Calculated properties

- (100) BaCaLa surface (P4/nmm), t_film = 7.8 Å: PBEsol density of states within about 0.2 eV of the Fermi level 1.788 states/eV per atom
- Zr3GeO (Cmcm): PBEsol elastic Debye temperature 435.8 K
- (010) ordered InAs0.25Sb0.75 surface (C2/m), t_film = 8.3 Å: r²SCAN work function 4.73 eV
- TiSn4S5Se5, neutral selenium monovacancy (site 1 of 5) in a sheet, 30 atoms/cell: LDA ionization energy 5.84 eV
- ZrTi5C6 (P4/mmm), neutral C vacancy (site 3 of 4), 48-atom cell: PBEsol density of states within about 0.4 eV of the Fermi level 0.189 states/eV per atom
- (100) CsNaTe surface (P4/nmm), t_film = 13.1 Å: PBEsol surface energy 0.29 J/m²
- CrSbSe3 (Pnma): rMS-RPBEl largest spin moment on one atom 3.102 μB
- Ti5V3Al2N6 (P3m1), Bi substituting for Ti (site 2 of 5), 20% Bi: r2SCAN+D3(BJ)-ATM (remark: doubtful) density of states within about 0.4 eV of the Fermi level 0.416 states/eV per atom